Simulation summary

[DFT (PBEsol)] Ta3W3Mo (R3m): lowest optical phonon at the zone centre (negative if imaginary) = 124.2 cm⁻¹
[HSE06 hybrid DFT] CoAl5 (P-3m1), (11-20) surface plane, 8.4 Å thick film (remark: doubtful): work function = 3.88 eV
[HSE06 hybrid DFT] InGa2As2Sb (Imm2), (100) surface plane, 4.2 Å thick film: calculated smallest direct gap = 1.993 eV
[PBE0-1/3] MgZn6S7 (R3m), neutral Zn monovacancy (V(Zn)) (site 4 of 6), 42-atom host supercell (remark: doubtful: the moment doesn't fit the electron count, so bands are partly filled on this k-mesh): calculated widest gap near the Fermi level = 3.082 eV, calculated gap between filled and empty levels = 0.000 eV, net spin moment of the cell = 1 μB, largest spin moment on one atom = 0.495 μB
[DFT (PBEsol)] SrNiSiN (P4/nmm), O-on-N substitution (O(N)), 1-in-8 replacement: substitution energy = -3.26 eV
[PET-OMAD-S (machine-learned potential)] Y2SSeH2 (P-3m1), (11-20) surface plane, 5.6 Å thick film: surface energy = 1.25 J/m2
[WC] hexagonal Ni3Sn: density of states within about 0.2 eV of the Fermi level = 0.615 states/eV per atom
[r2SCAN meta-GGA] Au6In (P4/mmm), Pb substituting for In, 1 in 4: substitution energy = 0.88 eV
[SG4] La4GeTe3 (Cmmm), Se-on-Te substitution (Se(Te)) (site 2 of 2), 1-in-12 replacement (remark: doubtful: it includes the strain energy of another functional's geometry): substitution energy = -0.82 eV
[r2SCAN meta-GGA] ScZn2Ga (P4/mmm), neutral Ga monovacancy (V(Ga)), 32-atom host supercell, chemical potentials taken from the elemental phases: defect formation energy = 1.80 eV
[PET-OMat-S (machine-learned potential)] lacunar spinel V4GeSe8 (F-43m): longitudinal speed of sound in a polycrystal = 3.792 km/s, transverse speed of sound in a polycrystal = 1.923 km/s, elastic Debye temperature = 233.6 K
[HSE06 hybrid DFT] chalcopyrite MgSiP2 (I-42d), Ta substituting for Mg, 1 in 10: calculated widest gap near the Fermi level = 1.175 eV, calculated gap between filled and empty levels = 0.222 eV, net spin moment of the cell = 1 μB, largest spin moment on one atom = 0.532 μB; vs lab value: undoped MgSiP2 (chalcopyrite, I-42d): band gap 2.03 eV (298 K, pseudodirect, E perpendicular to c, photoconductivity)